Calculated properties

CrV2MoO6 [R3], In substituting for Mo, 1 in 4; r2SCAN (remark: not the ground state; doubtful); lattice constant a 5.066 Å; lattice constant c 13.95 Å; mean distance from the doped site to its 6 nearest neighbours 2.167 Å; change in volume per atom 0.594 %
NbPd14Ag [P4/mmm]; r2SCAN; lattice constant a 5.610 Å; lattice constant c 7.709 Å
Bi$_2$O$_2$Se (bismuth oxyselenide) [I4/mmm], Ge$_\text{O}$ defect, sublattice concentration 1/10; r2SCAN; lattice constant a 4.025 Å; lattice constant c 12.40 Å; mean distance from the doped site to its 4 nearest neighbours 2.748 Å; change in volume per atom 7.916 %
Pt2 Ta1 [Immm]; r2SCAN; lattice constant a 2.827 Å; lattice constant b 3.928 Å; lattice constant c 8.532 Å; density 20.02 g/cm³; mean distance to the nearest neighbour 2.792 Å; shortest distance between two atoms 2.791 Å